Simulation summary

monoclinic Sr2CoB2O6 (space group C2/m) / r²SCAN+U / rms displacement at 298 K (B, a): 0.072 Å / rms displacement at 298 K (B, b): 0.070 Å / rms displacement at 298 K (B, c): 0.079 Å / rms displacement at 298 K (O, a): 0.082 Å / rms displacement at 298 K (O, b): 0.079 Å / rms displacement at 298 K (O, c): 0.105 Å
rhombohedral GaNaCs2F6 (space group R-3m) / r²SCAN / rms displacement at 298 K (Cs, c): 0.131 Å / rms displacement at 298 K (Cs, perpendicular to c): 0.120 Å / rms displacement at 298 K (Na, c): 0.108 Å / rms displacement at 298 K (Na, perpendicular to c): 0.117 Å / rms displacement at 298 K (Ga, c): 0.091 Å / rms displacement at 298 K (Ga, perpendicular to c): 0.094 Å
rhombohedral Sn4MgTe5 (space group R-3m) / r²SCAN+rVV10 / rms displacement at 298 K (Mg, c): 0.136 Å / rms displacement at 298 K (Mg, perpendicular to c): 0.129 Å / rms displacement at 298 K (Sn, c): 0.123 Å / rms displacement at 298 K (Sn, perpendicular to c): 0.123 Å / rms displacement at 298 K (Te, c): 0.104 Å / rms displacement at 298 K (Te, perpendicular to c): 0.101 Å
orthorhombic HgMg2S3 (space group Fdd2) / r²SCAN / rms displacement at 298 K (Mg, a): 0.126 Å / rms displacement at 298 K (Mg, b): 0.118 Å / rms displacement at 298 K (Mg, c): 0.122 Å / rms displacement at 298 K (Hg, a): 0.159 Å / rms displacement at 298 K (Hg, b): 0.154 Å / rms displacement at 298 K (Hg, c): 0.160 Å
Cs2GaSb2 (space group Pnma) / r²SCAN+rVV10 / rms displacement at 298 K (Cs, a): 0.196 Å / rms displacement at 298 K (Cs, b): 0.173 Å / rms displacement at 298 K (Cs, c): 0.175 Å / rms displacement at 298 K (Ga, a): 0.142 Å / rms displacement at 298 K (Ga, b): 0.154 Å / rms displacement at 298 K (Ga, c): 0.113 Å
orthorhombic Ca2SrTe3 (space group Immm) / r²SCAN+rVV10 / rms displacement at 298 K (Sr, a): 0.107 Å / rms displacement at 298 K (Sr, b): 0.101 Å / rms displacement at 298 K (Sr, c): 0.109 Å / rms displacement at 298 K (Ca, a): 0.111 Å / rms displacement at 298 K (Ca, b): 0.116 Å / rms displacement at 298 K (Ca, c): 0.110 Å
monoclinic RuInCa2O6 (space group P21/c) / r²SCAN / rms displacement at 298 K (Ca, a): 0.083 Å / rms displacement at 298 K (Ca, b): 0.078 Å / rms displacement at 298 K (Ca, c): 0.087 Å / rms displacement at 298 K (In, a): 0.064 Å / rms displacement at 298 K (In, b): 0.061 Å / rms displacement at 298 K (In, c): 0.065 Å
RbPrTe4 (space group P4/nbm) / r²SCAN+rVV10 / rms displacement at 298 K (Rb, c): 0.135 Å / rms displacement at 298 K (Rb, perpendicular to c): 0.167 Å / rms displacement at 298 K (Pr, c): 0.131 Å / rms displacement at 298 K (Pr, perpendicular to c): 0.103 Å / rms displacement at 298 K (Te, c): 0.137 Å / rms displacement at 298 K (Te, perpendicular to c): 0.116 Å
aurivilliusite (Hg2OI) / r²SCAN+rVV10 / rms displacement at 298 K (I, a): 0.144 Å / rms displacement at 298 K (I, b): 0.168 Å / rms displacement at 298 K (I, c): 0.176 Å
rhombohedral ScGaB2O6 (space group R-3) / r²SCAN / rms displacement at 298 K (O, c): 0.079 Å / rms displacement at 298 K (O, perpendicular to c): 0.065 Å
Hf2ZrNi4Bi2Sb2 (space group I-42m) / r²SCAN / rms displacement at 298 K (Hf, c): 0.064 Å / rms displacement at 298 K (Hf, perpendicular to c): 0.065 Å / rms displacement at 298 K (Zr, c): 0.070 Å / rms displacement at 298 K (Zr, perpendicular to c): 0.063 Å / rms displacement at 298 K (Ni, c): 0.072 Å / rms displacement at 298 K (Ni, perpendicular to c): 0.071 Å
orthorhombic potassium manganate(VI) (space group Pnma) / r²SCAN+U / rms displacement at 298 K (O, a): 0.157 Å / rms displacement at 298 K (O, b): 0.177 Å / rms displacement at 298 K (O, c): 0.171 Å
monoclinic SnBaTe2 (space group P21/c) / r²SCAN+rVV10 / rms displacement at 298 K (Te, a): 0.138 Å / rms displacement at 298 K (Te, b): 0.146 Å / rms displacement at 298 K (Te, c): 0.142 Å
Sr3Cr2O6 (space group I4/mmm) / r²SCAN+U / rms displacement at 298 K (Sr, c): 0.072 Å / rms displacement at 298 K (Sr, perpendicular to c): 0.077 Å / rms displacement at 298 K (Cr, c): 0.064 Å / rms displacement at 298 K (Cr, perpendicular to c): 0.057 Å / rms displacement at 298 K (O, c): 0.087 Å / rms displacement at 298 K (O, perpendicular to c): 0.088 Å
Ba3MgUS6 (space group R-3c) / r²SCAN+rVV10 / rms displacement at 298 K (S, c): 0.090 Å / rms displacement at 298 K (S, perpendicular to c): 0.098 Å
rhombohedral TaCu3Te3Se (space group R3m) / r²SCAN+rVV10 / rms displacement at 298 K (Se, c): 0.094 Å / rms displacement at 298 K (Se, perpendicular to c): 0.106 Å